Compound, Space group, Case, Functional, Remark, Magnetic moment [μB/atom], experimental value
ScZrRuCo, P4mm, "(110) surface, 6.7 Å film", r2SCAN meta-GGA, -, 0.24, -
FeSb2, Pnnm, "(010) facet, 6.4 Å thick layer", r2SCAN+rVV10, -, 0.61, -
Fe3Ni5, R3m, -, N12, -, 1.26, -
V2Mn3CoSi2, R3m, "(11-20) facet, 9.9 Å thick layer", r2SCAN+rVV10, doubtful, 0.40, -
VPt3, P6_3/mmc, -, HSE06 hybrid DFT, -, 0.27, "VPt3 (Cu3Au type, Pm-3m): saturation moment per atom 0.0253 μB (atomically ordered)"
CaCo4In6, I-42m, -, HSE06 hybrid DFT, -, 0.59, -
KMnCl3, P4/mbm, "(100) surface, 10.3 Å film", BEEF-vdW, not the ground state, 1.00, -
ScCoGe, -, "(10-10)-oriented film, ~11 Å thick, indexed on the ordered crystal's axes, outermost Sc replaced by Hf", DFT (PBEsol), doubtful, 0.05, -
LaCo2GeN, Cmcm, -, r2SCAN meta-GGA, -, 0.49, -
Fe2Pt4Ni3, C2/m, "(100) surface, 7.8 Å film", HSE06 hybrid DFT, -, 1.29, -
Hf3Si, -, "(111) film, about 7 Å thick, with Ti for the outermost Hf", DFT (PBEsol), -, 0.15, -
CuFeSb, -, "(11-20)-oriented film, approximately 8 Å thick, with Ag on the outermost Cu sites", DFT (PBEsol), -, 0.73, -
U3O8, Cmmm, -, HSE06 hybrid DFT, -, 0.18, -
FeCo3Pd3, Imm2, "(010) surface, 8.9 Å film", r2SCAN meta-GGA, -, 1.45, -
double perovskite Ca2ScOsO6, -, "(010) facet, 8.4 Å thick layer", r2SCAN meta-GGA, not the ground state, 0.30, -
ZrTiCu, -, "(110)-oriented film, approximately 9 Å thick, with Li on the outermost Cu sites", DFT (PBEsol), -, 0.25, -
Ir4Co, -, "(0001)-oriented film, roughly 11 Å in thickness, corresponding to a {111} face of the cubic parent", LDA+SOC, -, 0.30, -
ScTi3Co16Au4, P-43m, -, r2SCAN meta-GGA, doubtful, 0.96, -
FePt2Ni8, C2/m, "(100) facet, 12.3 Å thick layer", HSE06 hybrid DFT, "doubtful: the cells may be in different spin or electronic states, so their differences needn't come from the stated change", 1.02, -
Pt4Ni5, -, "(100) film, about 8 Å thick ({110} on the underlying cubic axes), with Co for the outermost Ni", HSEsol, "doubtful: the cells may be in different spin or electronic states, so their differences needn't come from the stated change", 0.93, -
CoNi4, I4/m, -, DFT-LDA, -, 0.80, -
anti-ThCr2Si2-type Gd2BiO2, -, -, HSE06 hybrid DFT, -, 2.80, -
Mn2Fe4Ni, Imm2, -, r2SCAN meta-GGA, -, 2.74, -
BaFe2Se4, I4/m, "(100) facet, 3.8 Å thick layer", HSE06 hybrid DFT, -, 0.86, -